Simulation summary

gaseous Mo(CO)5(N2), name: pentacarbonyl(dinitrogen)molybdenum; ωB97M-V without VV10//ωB97X-D3(BJ); permanent electric dipole moment: 1.95 D
reaction Ni(iPr-amd)2(g) + SiH3N(CH3)2(g) → NiSi(s) + 2 CH3CH(CH3)NCHCH3(g) + 2/3 CH2CCH2(g) + CH3NCH2(g) + 2 CH3CN(g) + 11/3 H2(g), iPr-amd: N,N'-diisopropylacetamidinate; RPBE//rev-vdW-DF2 (remark: this method missed its lab check, putting depositions too far uphill); ΔE_rxn (electronic): 2.39 eV; ΔG_rxn (200 °C, each gas at 1 bar): -3.91 eV; ΔG_rxn (300 °C, each gas at 1 bar): -5.01 eV; ΔG_rxn (400 °C, each gas at 1 bar): -6.12 eV